Computed values

When tetragonal Ni₂Pt₃CoSi₆ (space group P4mm) is calculated with r2SCAN meta-GGA, the density of states N(E) averaged over approximately EF ± 0.4 eV is 0.223 states/eV per atom.
When a neutral Seᵢ center in rhombohedral Ni₂Se₃ (space group R3̄c) (supercell size: 30 atoms) is calculated with optB86b-vdW, the density of states N(E) averaged over approximately EF ± 0.4 eV is 0.626 states/eV per atom.
We ran DFT (PBEsol) on a neutral V_{C} center (site 2 of 3) in monoclinic Ge₇Si₂C₃ (space group Cm) (supercell size: 36 atoms) and found that its density of states N(E) averaged over approximately EF ± 0.4 eV is 0.169 states/eV per atom.
We ran WC on rhombohedral Al₆Ni (space group R3̄) and found that its density of states N(E) averaged over approximately EF ± 0.4 eV is 0.393 states/eV per atom.
When Nb2WSi6 (space group C222) is calculated with AM05, the density of states N(E) averaged over approximately EF ± 0.4 eV is 0.307 states/eV per atom.
We ran DFT-LDA on an I_{Se} center (next to 4 In) in rhombohedral In₄MnMgSe₈ (space group R3m) (site fraction 1/16) (remark: not the ground state) and found that its density of states N(E) averaged over approximately EF ± 0.4 eV is 0.142 states/eV per atom, its spin polarization around the Fermi energy is -3.72 %, its total magnetization of the cell is 9.499 μ_B and its maximum site-projected spin moment is 4.575 μ_B.
When a neutral Mgᵢ center in tetragonal CuSc₂Mg₂ (space group I4/mmm) (supercell size: 25 atoms) is calculated with r2SCAN meta-GGA (remark: doubtful: the average over energy may be far from the value at the Fermi level itself, and can even change the other way), the density of states N(E) averaged over approximately EF ± 0.4 eV is 0.731 states/eV per atom.
We ran r2SCAN+rVV10 on Te substituting for P in CaRuFeP2 (space group I-4m2) (1 in 10) and found that its density of states N(E) averaged over approximately EF ± 0.4 eV is 0.397 states/eV per atom.
When monoclinic InCuAg₄ (space group Cm) is calculated with r2SCAN meta-GGA, the density of states N(E) averaged over approximately EF ± 0.4 eV is 0.274 states/eV per atom.
We ran r2SCAN meta-GGA on InGaAlN2P (space group C2) and found that its density of states N(E) averaged over approximately EF ± 0.4 eV is 0.053 states/eV per atom and its formation energy referenced to the Imm2 phases of Ga₂AlN₂P and In₂AlN₂P is 5.032 meV per atom.
We ran DFT (PBEsol) on a Pd_{Ag} center (next to 10 Ag and 2 Ni) in tetragonal Ag₈Ni (space group I4/mmm) (site fraction 1/24) and found that its density of states N(E) averaged over approximately EF ± 0.4 eV is 0.505 states/eV per atom.
When trigonal ordered Sr₀.₅Ca₀.₅CuP (space group P3̄m1) is calculated with r2SCAN+rVV10 (remark: doubtful: the average over energy may be far from the value at the Fermi level itself, and can even change the other way), the density of states N(E) averaged over approximately EF ± 0.4 eV is 0.143 states/eV per atom.